DFT results

According to r²SCAN, Y4GaSe3 [I4/mmm] (spin-orbit: if heavy) has a resistivity at 300 K of a square wire 8 nm wide in r2SCAN, with any correction for spin-orbit coupling of 54.5 μΩ cm.

According to r²SCAN, L12 Cu3Pd [Pm-3m, No. 221] (spin-orbit: if heavy) has a resistivity at 300 K of a square wire 8 nm wide in r2SCAN, with any correction for spin-orbit coupling of 12.5 μΩ cm.

At the r²SCAN level, AlBe6CuLi [I41md, No. 109] (spin-orbit: if heavy) shows a resistivity at 300 K of a square wire 8 nm wide in r2SCAN, with any correction for spin-orbit coupling of 28.6 μΩ cm.

According to r²SCAN, NaSc2Se3 [P-3m1] (spin-orbit: if heavy) has a resistivity at 300 K of a square wire 8 nm wide in r2SCAN, with any correction for spin-orbit coupling of 61.2 μΩ cm.

According to r²SCAN, Nb3ZrBa5O13 [I4mm, No. 107] (spin-orbit: if heavy) has a resistivity at 300 K of a square wire 8 nm wide in r2SCAN, with any correction for spin-orbit coupling of 29.8 μΩ cm.

At the r²SCAN level, monoclinic cobalt monogermanide shows a resistivity at 300 K of a square wire 8 nm wide in r2SCAN, with any correction for spin-orbit coupling of 9.3 μΩ cm, a Drude lifetime of the electrons at 300 K in r2SCAN, with any correction for spin-orbit coupling of 17.0 fs, a phonon-limited resistivity at 77 K by Ziman's formula in r2SCAN, with any correction for spin-orbit coupling of 2.16 μΩ cm, a plasma energy in r2SCAN, with any correction for spin-orbit coupling of 4.43 eV, a rise of the phonon-limited resistivity with temperature at 300 K in r2SCAN, with any correction for spin-orbit coupling of 0.368 % per K and a ratio of the highest to the lowest resistivity by direction in r2SCAN, with any correction for spin-orbit coupling of 8.22.

At the r²SCAN level, Al7Zn2Cu2Li [P4/mmm, No. 123] (spin-orbit: if heavy) shows a resistivity at 300 K of a square wire 8 nm wide in r2SCAN, with any correction for spin-orbit coupling of 10.5 μΩ cm.

At the r²SCAN level, Be4Co [I4/m, No. 87] (spin-orbit: if heavy) shows a resistivity at 300 K of a square wire 8 nm wide in r2SCAN, with any correction for spin-orbit coupling of 41.3 μΩ cm.

At the r²SCAN level, AlGa2Ni3 [P-3m1, No. 164] shows a resistivity at 300 K of a square wire 8 nm wide in r2SCAN, with any correction for spin-orbit coupling of 18.0 μΩ cm, a Drude lifetime of the electrons at 300 K in r2SCAN, with any correction for spin-orbit coupling of 10.7 fs, a phonon-limited resistivity at 77 K by Ziman's formula in r2SCAN, with any correction for spin-orbit coupling of 1.51 μΩ cm, a plasma energy in r2SCAN, with any correction for spin-orbit coupling of 7.20 eV, a rise of the phonon-limited resistivity with temperature at 300 K in r2SCAN, with any correction for spin-orbit coupling of 0.357 % per K and a ratio of the highest to the lowest resistivity by direction of 1.03.

According to r²SCAN, BeNi2Li [Fm-3m, No. 225] (spin-orbit: if heavy) has a resistivity at 300 K of a square wire 8 nm wide in r2SCAN, with any correction for spin-orbit coupling of 18.9 μΩ cm.

At the r²SCAN level, Nb2AsSe [P-6m2, No. 187] (spin-orbit: if heavy) shows a resistivity at 300 K of a square wire 8 nm wide in r2SCAN, with any correction for spin-orbit coupling of 21.6 μΩ cm.

According to r²SCAN, Pd9In7Se4 [R-3m] (spin-orbit: if heavy) has a resistivity at 300 K of a square wire 8 nm wide in r2SCAN, with any correction for spin-orbit coupling of 129.8 μΩ cm.

According to r²SCAN, MgSc3B8 [P6/mmm, No. 191] (spin-orbit: if heavy) has a resistivity at 300 K of a square wire 8 nm wide in r2SCAN, with any correction for spin-orbit coupling of 21.8 μΩ cm.

According to r²SCAN, Zr2CH2 [P-3m1, No. 164] (spin-orbit: if heavy) has a resistivity at 300 K of a square wire 8 nm wide in r2SCAN, with any correction for spin-orbit coupling of 32.7 μΩ cm.

At the r²SCAN level, Sc2AsSe [P63/mmc, No. 194] (spin-orbit: if heavy) shows a resistivity at 300 K of a square wire 8 nm wide in r2SCAN, with any correction for spin-orbit coupling of 31.9 μΩ cm.

At the r²SCAN level, Sc2AsS [I41/amd, No. 141] (spin-orbit: if heavy) shows a resistivity at 300 K of a square wire 8 nm wide in r2SCAN, with any correction for spin-orbit coupling of 30.2 μΩ cm.

At the r²SCAN level, Sc3TiN4 [Pm-3m] (spin-orbit: if heavy) shows a resistivity at 300 K of a square wire 8 nm wide in r2SCAN, with any correction for spin-orbit coupling of 39.8 μΩ cm.

At the r²SCAN level, Cs6SCl [C2/m, No. 12] shows a resistivity at 300 K of a square wire 8 nm wide in r2SCAN, with any correction for spin-orbit coupling of 65.2 μΩ cm, a Drude lifetime of the electrons at 300 K in r2SCAN, with any correction for spin-orbit coupling of 37.2 fs, a phonon-limited resistivity at 77 K by Ziman's formula in r2SCAN, with any correction for spin-orbit coupling of 8.07 μΩ cm, a plasma energy in r2SCAN, with any correction for spin-orbit coupling of 1.96 eV, a rise of the phonon-limited resistivity with temperature at 300 K in r2SCAN, with any correction for spin-orbit coupling of 0.338 % per K and a ratio of the highest to the lowest resistivity by direction of 2.77.

At the r²SCAN level, BeZrB [P-6m2, No. 187] (spin-orbit: if heavy) shows a resistivity at 300 K of a square wire 8 nm wide in r2SCAN, with any correction for spin-orbit coupling of 22.9 μΩ cm.

According to r²SCAN, InMg3B2 [P3m1, No. 156] (spin-orbit: if heavy) has a resistivity at 300 K of a square wire 8 nm wide in r2SCAN, with any correction for spin-orbit coupling of 17.3 μΩ cm.

At the r²SCAN level, Al5GaSc2 [I4/mmm, No. 139] (spin-orbit: if heavy) shows a resistivity at 300 K of a square wire 8 nm wide in r2SCAN, with any correction for spin-orbit coupling of 22.5 μΩ cm.